DFT results

B4As3P in P-43m, cubic by LAK => ΔEf -0.2 eV/atom
Na2CdSiS4 in I-42m, tetragonal by hybrid DFT (HSE06) => ΔEf -1.0 eV/atom
SbNbSe4 in C2/m by DFT (LDA) (remark: doubtful: it includes the strain energy of another functional's geometry) => ΔEf -0.5 eV/atom
Co8Pt in I4/mmm, tetragonal by hybrid DFT (HSE06) (remark: doubtful: it includes the strain energy of another functional's geometry) => ΔEf -0.2 eV/atom
Cu3AgAu4O8 in Pm, monoclinic by rev-vdW-DF2 => ΔEf -0.3 eV/atom
TaMo2MnRu2 in I4/mmm, tetragonal by DFT-PBEsol => ΔEf 0.0 eV/atom
Y3Ru2Ni in P4/mmm, tetragonal by DFT (r2SCAN) => ΔEf -0.4 eV/atom
CaNi2Pd2Ga6 in Amm2, orthorhombic by PET-OMat-S (machine-learned potential) => ΔEf -0.5 eV/atom
MgY2Rh3 in P-3m1, trigonal by DFT-PBEsol => ΔEf -0.7 eV/atom
WMo4Ge10 in Fmmm by SevenNet-l3i5 (machine-learned potential) => ΔEf -0.1 eV/atom
Ti3Ir2Pt in P4/mmm by SOGGA (remark: doubtful: it includes the strain energy of another functional's geometry) => ΔEf -0.9 eV/atom
Cd2MgS3 in Cc, monoclinic by TM (remark: doubtful: it includes the strain energy of another functional's geometry) => ΔEf -0.9 eV/atom
LaYAl2O6 in Imm2, orthorhombic by MACE-MPA-0 (machine-learned potential) => ΔEf -3.4 eV/atom
YScCSe in P6_3mc, hexagonal by SOGGA (remark: doubtful: it includes the strain energy of another functional's geometry) => ΔEf -1.2 eV/atom
Pt3Te2Se in R32, rhombohedral by DFT-PBEsol => ΔEf -0.2 eV/atom
Mg2CdZn2Se5 in I-4m2, tetragonal by PET-OMat-S (machine-learned potential) => ΔEf -0.9 eV/atom
NaLiMnI4 in I-4, tetragonal by vdW-DF-C09 (remark: doubtful: it includes the strain energy of another functional's geometry) => ΔEf -1.2 eV/atom
Ba2La2CuAgO8 in Amm2, orthorhombic by DFT-PBEsol (remark: doubtful: it relaxed to a cell whose proportions differ from the given one's by over 8%) => ΔEf -2.2 eV/atom
CsKNH5 in Cm, monoclinic by DFT (r2SCAN) => ΔEf -0.3 eV/atom
GaAl4P4As in Cm, monoclinic by r2SCAN+D4 (remark: doubtful: it includes the strain energy of another functional's geometry) => ΔEf -0.7 eV/atom
Y6RuGa2 in P-62m by DFT-PBEsol => ΔEf -0.4 eV/atom
PtTeSe4 in P-1, triclinic, nanosheet, 1L by TM (remark: doubtful: it includes the strain energy of another functional's geometry) => ΔEf -0.1 eV/atom
Hf2InC in R3m, rhombohedral by DFT (r2SCAN) => ΔEf -0.8 eV/atom
Mg4RhAu2Ag in R-3m, rhombohedral by r2SCAN+SOC (remark: doubtful: it includes the strain energy of another functional's geometry) => ΔEf -0.5 eV/atom
Y6CSe3S2 in C2/m by PET-OMat-S (machine-learned potential) => ΔEf -1.7 eV/atom
LaAgF4 in P4/mmm, tetragonal by hybrid DFT (HSE06) => ΔEf -3.2 eV/atom
Mg7In2 in P-31m, trigonal by OFR2 (remark: doubtful: it includes the strain energy of another functional's geometry) => ΔEf 0.0 eV/atom
MnFe3PdNi5 in Pmm2, orthorhombic by DFT (r2SCAN) (remark: doubtful: it relaxed to a cell whose proportions differ from the given one's by over 8%) => ΔEf -0.1 eV/atom
Co6PdPt3Ni6 in Fmm2, orthorhombic by PET-OMat-S (machine-learned potential) => ΔEf 0.0 eV/atom
InPd4Bi3 in Imm2, orthorhombic by DFT (r2SCAN) => ΔEf -0.3 eV/atom
BeZn4S3Te2 in R3m, rhombohedral by PET-OMat-S (machine-learned potential) => ΔEf -0.6 eV/atom
Ti2MoCoIr2Si3 in Amm2, orthorhombic by TM (remark: doubtful: it includes the strain energy of another functional's geometry) => ΔEf -0.9 eV/atom